Relaxed structures from a DFT study of an O vacancy near the interface of amorphous Al2O3 on monolayer MoS2

They can include metastable forms and reference structures, such as a clean host or a free molecule. Learned potentials proposed many of the starting structures, and made any amorphous part.

A periodic cell (Al60H8Mo16O93S32, charge +1, net moment 1 μB), relaxed in r2SCAN+rVV10:
209
Lattice="12.6898 0 0 0 10.9897 0 0 0 19.6064" pbc="T T T"
S 3.497 1.723 1.503
S 6.66 1.723 1.498
S 9.829 1.723 1.505
S 1.892 4.465 1.528
S 5.071 4.468 1.502
S 8.242 4.47 1.496
S 11.425 4.469 1.497
S 0.32 7.217 1.486
S 3.498 7.206 1.502
S 6.656 7.214 1.509
S 9.822 7.225 1.497
S 1.926 9.953 1.521
S 5.081 9.957 1.506
S 8.243 9.961 1.504
S 11.393 9.964 1.514
S 0.292 1.736 1.57
Mo 11.418 6.308 3.041
Mo 1.911 0.811 3.062
Mo 5.079 0.804 3.059
Mo 8.24 0.804 3.059
Mo 11.406 0.8 3.076
Mo 0.309 3.572 3.096
Mo 3.491 3.552 3.069
Mo 6.659 3.553 3.061
Mo 9.832 3.565 3.056
Mo 1.904 6.304 3.059
Mo 5.075 6.291 3.068
Mo 8.245 6.297 3.056
Mo 0.301 9.043 3.05
Mo 3.506 9.031 3.066
Mo 6.666 9.046 3.068
Mo 9.826 9.051 3.07
S 0.315 1.721 4.634
S 3.499 1.713 4.61
S 6.66 1.722 4.621
S 9.822 1.734 4.611
S 1.909 4.485 4.633
S 5.077 4.46 4.628
S 8.246 4.468 4.619
S 11.405 4.505 4.608
S 0.309 7.217 4.612
S 3.49 7.206 4.628
S 6.664 7.211 4.625
S 9.835 7.213 4.611
S 1.895 9.946 4.578
S 5.08 9.965 4.625
S 8.244 9.968 4.629
S 11.418 9.961 4.623
H 2.075 10.638 6.552
H 8.288 7.002 6.776
H 9.106 1.846 7.032
H 3.231 2.372 7.256
O 2.26 2.669 7.318
O 11.395 3.479 7.32
O 2.365 10.925 7.435
O 10.781 8.928 7.571
O 8.477 6.922 7.724
O 12.412 0.602 7.833
O 4.732 2.036 7.758
O 9.505 1.569 7.864
O 0.917 8.858 7.855
O 6.633 4.559 8.038
O 1.011 5.441 8.011
O 3.843 4.796 8.1
Al 11.993 4.837 8.144
Al 1.399 1.32 8.189
Al 11.287 1.982 8.158
Al 10.147 7.503 8.221
Al 12.131 9.803 8.203
Al 5.242 3.593 8.401
Al 1.153 7.194 8.438
O 2.914 7.597 8.398
O 4.602 9.888 8.444
Al 2.167 4.072 8.46
Al 2.69 9.446 8.483
O 5.7 7.143 8.612
Al 5.196 0.625 8.681
Al 7.152 6.049 8.653
Al 4.096 6.379 8.808
O 6.864 1.06 9.098
O 0.548 2.826 9.147
Al 8.571 1.376 9.392
Al 5.603 8.735 9.398
O 2.4 1.133 9.643
O 10.937 1.928 9.925
O 11.595 4.87 9.862
O 10.151 7.23 9.915
O 0.291 7.316 9.965
O 12.07 9.877 9.98
O 2.623 3.809 10.149
O 9.413 0.023 10.161
O 5.257 3.371 10.197
O 2.225 9.681 10.231
O 7.659 6.173 10.344
O 6.974 9.33 10.261
O 4.898 0.558 10.491
O 3.779 6.148 10.547
Al 1.638 2.402 10.632
O 8.05 2.554 10.632
Al 11.78 3.301 10.692
Al 11.271 0.27 10.799
Al 11.588 6.443 10.802
Al 6.228 1.919 10.869
O 4.715 8.566 10.908
Al 0.643 8.874 10.915
Al 3.171 0.186 10.965
Al 4.02 4.43 11.129
Al 8.302 10.096 11.13
O 0.217 0.899 11.359
Al 8.967 7.152 11.374
Al 3.499 7.545 11.66
O 0.507 3.238 11.821
Al 6.873 5.6 11.814
Al 5.679 9.938 11.789
O 9.239 8.832 11.891
O 7.1 0.162 12.014
O 10.57 3.551 12.025
O 2.648 1.684 12.121
Al 8.858 3.114 12.069
O 10.287 6.239 12.121
O 1.823 7.926 12.11
O 12.625 5.703 12.233
O 5.352 4.947 12.304
O 12.107 8.392 12.282
O 3.961 10.369 12.427
O 10.695 10.831 12.489
O 5.907 2.269 12.635
O 2.91 4.364 12.642
O 7.739 4.305 12.699
O 7.773 6.791 12.77
Al 0.79 1.53 12.897
Al 1.04 4.422 13.091
Al 10.97 4.943 13.114
Al 0.535 7.157 13.133
Al 10.65 9.125 13.095
O 8.857 1.793 13.204
O 6.245 9.004 13.218
O 4.061 7.116 13.335
Al 7.119 1.236 13.641
Al 3.242 2.694 13.628
Al 10.356 1.045 13.705
Al 6.117 3.804 13.713
O 1.455 0.023 13.77
Al 3.192 10.805 13.889
Al 3.435 5.576 14.03
O 12.037 1.549 14.063
O 1.506 2.847 14.123
Al 8.134 5.726 14.142
O 1.61 5.872 14.131
Al 4.957 8.37 14.207
O 12.219 4.349 14.298
O 9.666 4.805 14.327
O 4.365 3.874 14.503
O 9.501 8.626 14.502
O 12.161 7.145 14.646
O 3.773 1.281 14.67
O 6.914 2.607 14.838
O 6.581 5.243 14.827
Al 7.529 9.129 14.788
O 11.748 9.727 14.828
O 6.989 10.892 14.824
O 3.691 9.472 14.943
Al 0.292 10.934 15.077
O 9.82 0.421 15.213
Al 12.624 2.823 15.379
O 6.071 8.231 15.538
Al 0.092 5.64 15.668
O 3.685 5.866 15.824
O 8.48 6.564 15.756
Al 10.133 7.14 15.796
Al 12.585 8.358 15.972
Al 10.06 9.8 16.046
Al 9.944 4.348 16.053
O 0.531 1.278 16.24
O 10.839 2.817 16.219
O 1.171 9.623 16.18
Al 4.447 4.325 16.281
Al 4.116 1.423 16.427
O 11.043 5.685 16.397
O 0.71 4.11 16.471
Al 2.906 9.514 16.522
O 8.287 9.615 16.457
Al 7.06 2.742 16.608
Al 7.119 5.498 16.627
O 1.008 6.994 16.621
Al 7.103 0.01 16.672
Al 9.89 1.394 16.682
O 3.381 2.995 16.829
O 8.373 4.124 16.799
O 10.956 8.362 16.764
O 5.772 1.305 16.899
O 5.941 4.074 17.07
Al 2.679 6.608 17.126
O 3.033 0.187 17.21
O 8.203 1.429 17.152
Al 5.606 8.07 17.23
O 3.67 8.137 17.342
O 10.622 10.984 17.47
Al 1.994 3.809 17.624
Al 1.379 0.776 17.677
O 6.345 6.634 17.712
O 5.988 9.781 17.722
H 11.393 10.85 18.058
O 2.671 5.269 18.205
H 5.48 10.219 18.415
O 1.528 2.35 18.554
O 0.346 10.818 18.677
H 0.556 9.955 19.036
H 0.983 2.358 19.364

A periodic cell (Al60H8Mo16O93S32, charge +1, net moment 1 μB), relaxed in r2SCAN+rVV10:
209
Lattice="12.6898 0 0 0 10.9897 0 0 0 19.6064" pbc="T T T"
S 3.81 1.604 1.547
S 0.631 7.097 1.537
S 3.82 7.084 1.539
S 0.607 1.61 1.628
S 6.985 1.603 1.558
S 10.15 1.605 1.567
S 2.217 4.346 1.569
S 5.397 4.344 1.553
S 8.566 4.353 1.56
S 11.741 4.356 1.553
S 6.986 7.09 1.564
S 10.141 7.103 1.553
S 2.226 9.838 1.553
S 5.404 9.842 1.551
S 8.568 9.841 1.564
S 11.699 9.836 1.581
Mo 2.229 0.687 3.11
Mo 5.394 0.685 3.11
Mo 8.564 0.684 3.12
Mo 11.723 0.677 3.134
Mo 3.81 3.431 3.115
Mo 6.981 3.433 3.119
Mo 10.156 3.447 3.12
Mo 0.632 3.458 3.141
Mo 2.225 6.188 3.099
Mo 5.393 6.169 3.113
Mo 8.577 6.179 3.122
Mo 11.733 6.194 3.103
Mo 0.62 8.921 3.103
Mo 3.822 8.913 3.099
Mo 6.983 8.93 3.117
Mo 10.141 8.917 3.136
S 2.223 9.819 4.625
S 0.634 1.602 4.681
S 3.809 1.594 4.66
S 6.976 1.601 4.678
S 10.153 1.612 4.671
S 5.392 4.341 4.675
S 8.568 4.347 4.686
S 2.232 4.375 4.673
S 11.735 4.389 4.663
S 0.634 7.098 4.67
S 3.809 7.092 4.666
S 6.977 7.096 4.672
S 10.161 7.087 4.695
S 5.391 9.842 4.668
S 8.557 9.844 4.69
S 11.741 9.833 4.684
H 2.06 10.733 6.55
H 8.147 7.183 6.778
H 8.701 1.453 6.919
H 3.219 2.344 7.296
O 2.247 2.686 7.334
O 11.363 3.398 7.26
O 2.237 10.98 7.472
O 10.626 9.098 7.636
O 9.232 1.466 7.72
O 8.392 7.059 7.711
O 12.28 0.638 7.806
O 4.695 2.107 7.761
Al 10.972 1.881 7.936
O 0.81 8.871 7.868
O 6.695 4.606 8.018
O 3.95 4.893 7.998
O 1.027 5.382 8.018
Al 1.251 1.389 8.182
Al 10.083 7.588 8.179
Al 12.053 9.853 8.221
Al 2.354 4.176 8.316
Al 5.313 3.644 8.382
Al 12.263 4.335 8.364
Al 1.033 7.172 8.393
O 2.813 7.616 8.365
O 4.515 9.945 8.415
Al 2.57 9.466 8.471
Al 7.127 6.125 8.632
O 5.659 7.216 8.577
Al 5.146 0.674 8.667
Al 4.066 6.466 8.772
O 6.8 1.125 9.123
O 0.467 2.897 9.136
Al 8.544 1.443 9.409
Al 5.515 8.798 9.37
O 2.173 1.183 9.68
O 10.611 1.948 9.706
O 11.533 4.702 9.906
O 10.103 7.179 9.856
O 0.188 7.284 9.939
O 2.683 3.904 10.025
O 12.017 9.945 10.014
O 5.265 3.461 10.179
O 2.116 9.719 10.218
O 9.269 10.988 10.162
O 7.583 6.229 10.335
O 6.854 9.385 10.269
O 4.769 0.655 10.444
O 3.759 6.203 10.505
Al 1.67 2.615 10.586
O 7.976 2.583 10.661
Al 11.687 3.019 10.749
Al 11.503 6.304 10.718
Al 11.01 0.241 10.764
Al 3.064 0.238 10.926
Al 6.164 1.955 10.86
O 4.599 8.627 10.866
Al 0.54 8.841 10.897
Al 4.026 4.506 11.108
Al 8.179 10.095 11.164
O 12.376 1.268 11.338
Al 8.927 7.147 11.333
Al 3.419 7.578 11.63
O 0.522 3.353 11.772
Al 6.825 5.644 11.812
Al 5.571 9.968 11.773
O 9.175 8.824 11.851
O 6.978 0.202 12.009
O 10.2 6.158 12.043
O 2.518 1.738 12.062
Al 8.774 3.131 12.099
O 10.513 3.45 12.079
O 1.737 7.921 12.065
O 12.538 5.739 12.231
O 5.298 5.016 12.312
O 12.044 8.459 12.308
O 3.863 10.434 12.385
O 10.528 10.839 12.496
O 5.794 2.317 12.623
O 2.864 4.404 12.588
O 7.663 4.335 12.704
Al 0.649 1.646 12.827
O 7.736 6.819 12.767
Al 0.979 4.489 13.08
Al 10.904 4.92 13.088
Al 0.439 7.192 13.117
Al 10.563 9.148 13.103
O 8.733 1.807 13.224
O 6.157 9.03 13.185
O 3.982 7.16 13.303
O 1.318 0.079 13.629
Al 7.002 1.265 13.639
Al 3.159 2.736 13.594
Al 10.255 1.084 13.7
Al 6.034 3.847 13.708
Al 3.062 10.838 13.839
Al 3.374 5.617 14.004
O 11.944 1.588 14.057
O 1.425 2.896 14.091
Al 8.069 5.75 14.139
O 1.551 5.916 14.106
Al 4.878 8.406 14.185
O 12.151 4.381 14.293
O 9.601 4.824 14.316
O 4.276 3.915 14.484
O 9.404 8.654 14.491
O 3.656 1.309 14.627
O 12.075 7.173 14.64
O 6.803 2.636 14.832
O 6.507 5.28 14.82
Al 7.456 9.155 14.787
O 11.643 9.769 14.806
O 6.897 10.913 14.814
O 3.606 9.515 14.889
Al 0.2 10.98 15
O 9.741 0.464 15.22
Al 12.547 2.856 15.373
O 5.99 8.264 15.517
Al 0.003 5.673 15.67
O 3.62 5.916 15.796
O 8.412 6.586 15.754
Al 10.061 7.169 15.795
Al 12.51 8.402 15.949
Al 9.865 4.376 16.049
O 1.113 9.651 16.048
Al 9.984 9.838 16.037
O 0.47 1.298 16.201
O 10.766 2.85 16.225
Al 4.361 4.368 16.27
Al 4.033 1.455 16.383
O 10.963 5.712 16.398
O 8.209 9.648 16.449
O 0.633 4.141 16.463
Al 2.826 9.549 16.473
Al 6.971 2.773 16.6
Al 7.038 5.528 16.619
O 0.928 7.031 16.606
Al 7.02 0.042 16.661
Al 9.813 1.428 16.692
O 10.882 8.4 16.747
O 3.3 3.026 16.793
O 8.289 4.149 16.784
O 5.684 1.336 16.876
O 8.118 1.461 17.146
O 5.855 4.109 17.059
Al 2.603 6.648 17.096
O 2.962 0.215 17.164
Al 5.523 8.104 17.209
O 3.59 8.179 17.305
O 10.549 0.023 17.471
Al 1.317 0.809 17.643
Al 1.924 3.839 17.606
O 6.264 6.671 17.695
O 5.905 9.815 17.701
H 11.304 10.841 18.065
O 2.615 5.3 18.167
H 5.392 10.257 18.387
O 1.468 2.376 18.528
O 0.336 10.758 18.588
H 0.631 10.133 19.252
H 1.03 2.353 19.4

A periodic cell (Al60H8Mo16O93S32, charge +2), relaxed in r2SCAN+rVV10:
209
Lattice="12.6898 0 0 0 10.9897 0 0 0 19.6064" pbc="T T T"
S 1.452 0.948 1.548
S 4.612 0.947 1.495
S 7.787 0.952 1.497
S 10.954 0.965 1.521
S 3.034 3.722 1.493
S 6.203 3.709 1.479
S 9.378 3.707 1.497
S 12.533 3.723 1.53
S 7.791 6.449 1.494
S 1.441 6.472 1.515
S 4.614 6.46 1.493
S 10.959 6.462 1.512
S 3.027 9.201 1.52
S 6.196 9.192 1.502
S 9.375 9.203 1.499
S 12.543 9.194 1.544
Mo 4.623 2.791 3.042
Mo 7.784 2.796 3.045
Mo 6.196 5.534 3.048
Mo 7.788 8.287 3.049
Mo 3.042 0.039 3.078
Mo 6.198 0.037 3.056
Mo 9.368 0.04 3.065
Mo 12.533 0.047 3.084
Mo 1.456 2.809 3.061
Mo 10.951 2.796 3.076
Mo 3.036 5.549 3.058
Mo 9.377 5.534 3.06
Mo 12.548 5.556 3.075
Mo 1.445 8.29 3.087
Mo 4.619 8.28 3.069
Mo 10.945 8.286 3.075
S 1.438 0.978 4.607
S 4.626 0.967 4.616
S 7.778 0.965 4.608
S 10.94 0.969 4.634
S 3.052 3.719 4.6
S 6.198 3.704 4.605
S 9.357 3.707 4.618
S 12.56 3.715 4.614
S 4.623 6.448 4.621
S 1.451 6.456 4.634
S 7.784 6.45 4.598
S 10.952 6.454 4.636
S 3.038 9.199 4.642
S 6.207 9.198 4.62
S 9.355 9.199 4.622
S 12.53 9.204 4.636
H 2.082 0.048 6.568
H 8.279 7.046 6.798
H 8.533 1.438 6.885
O 11.15 3.615 7.243
H 3.003 2.515 7.322
O 2.018 2.835 7.371
O 2.118 0.142 7.532
O 9.046 1.626 7.679
O 4.476 2.285 7.746
O 8.167 7.208 7.748
O 12.074 0.808 7.82
O 10.234 9.416 7.846
Al 10.769 2.08 7.915
O 0.557 9.032 7.899
O 6.481 4.719 7.97
O 3.709 5.065 8.01
O 0.766 5.581 8.034
Al 1.024 1.537 8.206
Al 2.104 4.353 8.324
O 2.616 7.778 8.309
Al 11.794 10.015 8.27
Al 5.078 3.817 8.385
Al 12.035 4.495 8.402
Al 0.843 7.36 8.443
O 4.492 10.075 8.413
O 5.481 7.339 8.545
Al 2.45 9.599 8.455
Al 4.955 0.846 8.634
Al 6.924 6.218 8.616
Al 3.882 6.652 8.749
Al 9.075 8.484 8.689
O 6.619 1.225 9.097
O 0.239 3.097 9.147
Al 5.633 8.954 9.266
Al 8.369 1.627 9.386
O 7.433 9.151 9.523
O 10.36 2.202 9.675
O 1.801 1.299 9.759
O 11.262 4.933 9.902
O 9.79 7.489 9.937
O 12.628 7.466 9.95
O 2.452 4.074 10.028
O 11.887 10.156 10.068
O 9.136 0.182 10.153
O 5.066 3.69 10.2
O 2.107 9.78 10.223
O 7.336 6.312 10.344
O 4.457 0.979 10.367
O 3.561 6.465 10.498
Al 1.411 2.805 10.614
O 7.731 2.716 10.656
Al 11.209 6.542 10.727
Al 10.823 0.408 10.817
Al 5.927 2.096 10.839
Al 11.405 3.239 10.774
Al 2.849 0.444 10.911
O 4.808 8.829 10.864
Al 0.321 8.988 10.93
Al 8.005 10.153 10.966
Al 3.771 4.719 11.102
O 12.092 1.505 11.375
Al 8.639 7.299 11.391
Al 3.267 7.938 11.545
O 6.681 0.101 11.651
O 0.263 3.566 11.783
Al 6.55 5.76 11.811
O 8.889 8.992 11.92
Al 5.293 10.104 12.035
O 2.267 1.918 12.092
Al 8.493 3.288 12.103
O 10.23 3.639 12.109
O 9.93 6.334 12.068
O 1.535 8.139 12.063
O 12.276 5.946 12.249
O 11.805 8.63 12.33
O 5.012 5.173 12.37
O 3.588 10.557 12.374
O 10.322 0.003 12.53
O 2.612 4.573 12.569
O 5.658 2.379 12.65
O 7.38 4.477 12.733
O 7.429 6.973 12.761
Al 0.385 1.852 12.856
Al 0.729 4.704 13.087
Al 10.632 5.113 13.119
Al 0.239 7.378 13.134
Al 10.312 9.308 13.144
O 8.458 1.923 13.198
O 3.783 7.406 13.208
O 5.907 9.199 13.387
O 1.044 0.268 13.648
Al 2.877 2.935 13.637
Al 10.002 1.241 13.714
Al 2.783 0.003 13.847
Al 6.797 1.546 13.812
Al 5.747 4.053 13.777
Al 3.195 5.825 13.906
O 11.671 1.79 14.086
O 1.148 3.098 14.113
O 1.359 6.117 14.076
Al 7.788 5.958 14.168
O 11.889 4.601 14.322
O 9.314 5.027 14.348
Al 4.605 8.486 14.338
O 3.985 4.112 14.532
O 3.412 1.464 14.608
O 9.149 8.831 14.554
O 11.89 7.388 14.664
O 6.229 5.503 14.838
O 6.649 0.146 14.86
O 6.558 2.895 14.916
Al 7.18 9.356 14.877
O 3.33 9.677 14.915
O 11.367 9.983 14.859
Al 12.631 0.191 15.035
O 9.453 0.684 15.246
Al 12.25 3.062 15.394
Al 12.388 5.885 15.705
O 3.496 6.289 15.654
O 5.731 8.482 15.664
O 8.1 6.801 15.793
Al 9.73 7.41 15.878
Al 12.25 8.6 15.98
Al 9.555 4.601 16.089
O 0.856 9.842 16.064
Al 9.739 10.067 16.081
O 0.206 1.51 16.228
O 10.473 3.078 16.251
Al 3.774 1.629 16.368
Al 3.955 4.666 16.414
O 10.661 5.947 16.415
O 0.321 4.353 16.504
Al 2.56 9.758 16.512
O 7.954 9.872 16.505
Al 6.762 0.263 16.736
Al 9.528 1.652 16.72
Al 6.664 3.015 16.692
O 2.985 3.145 16.74
Al 6.716 5.753 16.658
O 0.686 7.201 16.654
O 7.982 4.385 16.849
O 10.626 8.612 16.795
O 5.413 1.544 16.908
Al 2.405 6.885 16.959
O 5.517 4.345 17.076
O 2.69 0.416 17.195
O 7.838 1.696 17.196
Al 5.268 8.333 17.347
O 3.329 8.4 17.358
O 10.266 0.253 17.502
Al 1.655 3.973 17.544
Al 1.042 1.013 17.683
O 2.649 5.375 17.814
O 5.996 6.88 17.799
O 5.654 10.056 17.808
H 11.068 0.1 18.049
H 5.115 10.538 18.447
O 12.688 10.947 18.534
O 1.171 2.594 18.569
H 0.582 2.729 19.332
H 0.169 10.347 19.265

A periodic cell (Al60H8Mo16O93S32, charge +1, net moment 1 μB), relaxed in r2SCAN+rVV10:
209
Lattice="12.6898 0 0 0 10.9897 0 0 0 19.6064" pbc="T T T"
S 4.621 0.946 1.509
S 7.792 0.954 1.517
S 10.957 0.966 1.538
S 3.043 3.725 1.507
S 6.21 3.713 1.497
S 9.381 3.712 1.512
S 12.539 3.723 1.543
S 1.449 6.473 1.531
S 4.62 6.462 1.515
S 7.797 6.453 1.516
S 10.963 6.464 1.529
S 3.035 9.198 1.537
S 6.201 9.193 1.521
S 9.379 9.205 1.518
S 1.458 0.946 1.565
S 12.547 9.192 1.56
Mo 3.053 0.035 3.088
Mo 6.202 0.036 3.072
Mo 9.373 0.041 3.08
Mo 12.531 0.041 3.097
Mo 1.465 2.814 3.071
Mo 4.627 2.793 3.053
Mo 7.789 2.802 3.058
Mo 10.952 2.799 3.086
Mo 3.04 5.547 3.072
Mo 6.202 5.536 3.065
Mo 9.382 5.534 3.075
Mo 12.554 5.558 3.086
Mo 1.449 8.291 3.1
Mo 4.626 8.281 3.087
Mo 7.792 8.291 3.066
Mo 10.948 8.287 3.09
S 1.445 0.976 4.611
S 4.632 0.969 4.625
S 7.784 0.97 4.62
S 10.945 0.974 4.644
S 3.059 3.719 4.608
S 6.203 3.704 4.614
S 9.362 3.709 4.626
S 12.568 3.716 4.616
S 4.627 6.448 4.634
S 1.456 6.457 4.644
S 7.792 6.454 4.612
S 10.96 6.455 4.646
S 6.214 9.2 4.634
S 9.362 9.202 4.633
S 12.535 9.203 4.646
S 3.043 9.2 4.654
H 2.091 0.08 6.565
H 8.243 7.064 6.78
H 8.528 1.446 6.872
H 2.984 2.522 7.317
O 11.137 3.614 7.258
O 2.004 2.842 7.385
O 2.113 0.151 7.535
O 9.033 1.622 7.678
O 8.163 7.208 7.74
O 12.069 0.81 7.832
O 4.464 2.289 7.761
Al 10.756 2.074 7.904
O 0.558 9.04 7.916
O 10.231 9.423 7.862
O 6.483 4.715 7.99
O 3.71 5.07 8.017
O 0.762 5.581 8.045
Al 1.017 1.537 8.208
Al 2.105 4.363 8.321
O 2.609 7.779 8.314
Al 11.791 10.021 8.269
Al 5.074 3.819 8.384
Al 12.03 4.494 8.402
Al 0.838 7.361 8.438
Al 2.436 9.602 8.444
O 4.486 10.077 8.417
O 5.479 7.342 8.549
Al 4.945 0.846 8.632
Al 6.923 6.222 8.61
Al 3.879 6.658 8.746
Al 9.069 8.48 8.681
O 6.607 1.224 9.106
O 0.223 3.096 9.167
Al 5.628 8.958 9.264
Al 8.359 1.625 9.38
O 7.427 9.151 9.525
O 10.358 2.189 9.677
O 1.792 1.3 9.766
O 11.256 4.935 9.904
O 9.782 7.488 9.934
O 12.62 7.467 9.948
O 2.444 4.081 10.029
O 11.882 10.161 10.071
O 9.125 0.183 10.155
O 5.058 3.692 10.205
O 2.108 9.779 10.223
O 7.333 6.316 10.341
O 4.452 0.977 10.372
O 3.557 6.471 10.499
Al 1.407 2.809 10.616
O 7.727 2.718 10.652
Al 11.203 6.543 10.723
Al 10.815 0.42 10.809
Al 5.92 2.1 10.835
Al 11.409 3.237 10.763
Al 2.843 0.443 10.911
O 4.805 8.833 10.865
Al 0.313 8.991 10.926
Al 7.999 10.152 10.966
Al 3.765 4.725 11.1
O 12.089 1.506 11.38
Al 8.635 7.3 11.387
Al 3.26 7.947 11.542
O 6.679 0.099 11.66
O 0.26 3.567 11.789
Al 6.546 5.761 11.806
O 8.887 8.992 11.918
Al 5.287 10.105 12.039
O 2.266 1.924 12.096
Al 8.492 3.29 12.097
O 10.229 3.639 12.103
O 9.925 6.334 12.066
O 1.527 8.143 12.062
O 12.27 5.948 12.249
O 11.799 8.634 12.33
O 5.007 5.179 12.369
O 3.582 10.558 12.379
O 10.315 0.009 12.527
O 5.654 2.382 12.647
O 2.607 4.58 12.569
O 7.377 4.479 12.726
O 7.425 6.975 12.757
Al 0.38 1.858 12.859
Al 0.725 4.707 13.09
Al 10.629 5.112 13.116
Al 0.231 7.382 13.135
Al 10.307 9.316 13.143
O 8.455 1.928 13.196
O 3.774 7.415 13.208
O 5.899 9.198 13.39
Al 2.873 2.939 13.64
O 1.04 0.276 13.651
Al 10 1.247 13.714
Al 6.794 1.55 13.81
Al 5.742 4.058 13.776
Al 2.779 0.01 13.853
Al 3.19 5.832 13.906
O 11.668 1.797 14.089
O 1.145 3.103 14.116
O 1.354 6.122 14.075
Al 7.785 5.96 14.163
O 11.885 4.603 14.323
O 9.309 5.025 14.343
Al 4.596 8.491 14.346
O 3.979 4.119 14.531
O 3.408 1.471 14.612
O 9.143 8.837 14.55
O 11.885 7.391 14.664
O 6.225 5.509 14.829
O 6.642 0.152 14.858
O 6.555 2.901 14.91
Al 7.171 9.362 14.88
O 3.327 9.686 14.922
O 11.36 9.991 14.856
Al 12.631 0.192 15.042
O 9.445 0.692 15.244
Al 12.248 3.062 15.401
Al 12.383 5.887 15.707
O 3.49 6.3 15.651
O 5.721 8.499 15.671
O 8.095 6.806 15.785
Al 9.724 7.415 15.875
Al 12.246 8.601 15.985
O 0.856 9.835 16.042
Al 9.549 4.603 16.087
Al 9.736 10.074 16.078
O 0.203 1.51 16.236
O 10.467 3.081 16.252
Al 3.761 1.634 16.378
Al 3.94 4.674 16.422
O 10.653 5.95 16.409
O 0.318 4.357 16.505
Al 2.552 9.769 16.521
O 7.95 9.879 16.501
Al 6.752 0.267 16.74
Al 9.524 1.655 16.724
Al 6.655 3.017 16.689
O 2.972 3.152 16.741
Al 6.707 5.754 16.652
O 0.679 7.202 16.653
O 7.974 4.388 16.839
O 10.619 8.616 16.789
O 5.406 1.551 16.9
Al 2.399 6.894 16.963
O 5.508 4.348 17.064
O 2.672 0.427 17.196
O 7.831 1.7 17.19
Al 5.26 8.34 17.358
O 3.322 8.406 17.357
O 10.27 0.255 17.492
Al 1.645 3.977 17.56
Al 1.026 1.021 17.711
O 2.648 5.38 17.804
O 5.983 6.879 17.783
O 5.649 10.062 17.812
H 11.062 0.092 18.051
H 5.186 10.514 18.529
O 0.002 10.892 18.502
O 1.148 2.604 18.578
H 0.126 10.422 19.333
H 0.636 2.748 19.397
